First-principles data

crystal	functional	free energy change per solute atom on segregation from the bulk to grain boundaries [eV]	lowest site segregation energy ΔE_seg [eV]	volume misfit of the solute atom [Å^3]
solid solution of manganese in iridium at a temperature of 850 K	r2SCAN	-0.116	-0.207	-0.903